Calculated properties

CsCo2S2 (#139)
functional: vdW-DF-cx+SOC
D(E) averaged from about 0.2 eV below to about 0.2 eV above EF: 0.800 states/eV per atom
maximum spin magnetic moment on a single atom: 0.699 μB
maximum magnitude of the site-projected orbital moment: 0.003 μB

ZrTiNi2Ge4 (#99)
functional: hybrid DFT (HSE06)
D(E) averaged from about 0.4 eV below to about 0.4 eV above EF: 0.458 states/eV per atom

Pt8Zn4SiGe3 (#8)
functional: MACE-MPA-0 (machine-learned potential)
G_VRH: 35.45 GPa
modulus of elasticity (Hill average): 95.10 GPa
maximum zone-centre vibrational frequency of the computational cell: 330.7 cm⁻¹
mixing energy relative to Pt2ZnSi and Pt2ZnGe in the P21/m structure: 1.009 meV atom⁻¹
Poisson's ratio (Voigt–Reuss–Hill average): 0.342
isotropic aggregate VP: 3.372 km/s

K2Ni3Se4 (#70), (010)-oriented surface, slab thickness = 7.8 Å
functional: DFT (PBEsol)
computed Eg: 0.00 eV